Simulation summary

Task: estimate the r²SCAN+D3(BJ) result for Cu2VSe2S2 [Cmm2].
Answer: formation enthalpy -0.54 eV atom⁻¹

Task: estimate the PBEsol result for a Zr_Hf center in intermetallic Hf2FeIr [Fm-3m] (on 1 of 16 sublattice sites).
Answer: substitution energy E_sub 0.23 eV

Q: What does r²SCAN give for intermetallic Ti4CoSn [P4/mcc]?
A: The lattice parameter a is 6.211 Å, the c-axis lattice parameter is 5.308 Å, the crystal density is 5.986 g/cc, the average nearest-neighbour interatomic distance is 2.533 Å and the minimum nearest-neighbour distance is 2.509 Å.

Task: estimate the EAM (force field) result for intermetallic Zr2Ni2Au [P4/mbm] (remark: doubtful: it relaxed to a cell whose proportions differ from the given one's by over 8%).
Answer: cell volume per atom 16.9 A^3/atom

Q: What does PET-OMat-S (machine-learned potential) give for an Y_Sr center in Sr2ScPd7P3 (strontium scandium palladium phosphide) [I-4m2] (on 1 of 4 sublattice sites)?
A: The substitution energy E_sub is -0.75 eV.

Q: What does HSE06 give for InGa3AlP4Sb [Pm]?
A: The theoretical bandgap is 0.74 eV.

Task: estimate the rev-vdW-DF2 result for PtTeCl2 [P-1].
Answer: B0 27 GPa

Task: estimate the mTASK result for the (11-20) surface of AgAlSe2 [P3m1] (3.7 Å film) (remark: doubtful: the cells may differ in a second way, such as a distortion that only some of them made, so their differences needn't come from the stated change).
Answer: theoretical bandgap 3.91 eV
As measured, bulk AgAlSe2 (chalcopyrite, I-42d) has a band gap of 2.55 eV.

Q: What does HSE06 give for an intermetallic NbWMo2(100) slab [Immm] (film thickness 9.5 Å)?
A: The average DOS within approximately ±0.2 eV of the Fermi level is 0.675 states/eV per atom.

Q: What does PET-MAD-S 1.6 (machine-learned potential) give for Au4InBi [Cmcm]?
A: The B0 is 92 GPa.

Q: What does r²SCAN give for PdPtNi6B4 (palladium platinum nickel boride) [Amm2]?
A: The formation enthalpy is -0.19 eV atom⁻¹.

Task: estimate the HSE06 result for Pb4Sn2S2TeSe3 [Cm].
Answer: theoretical bandgap 0.64 eV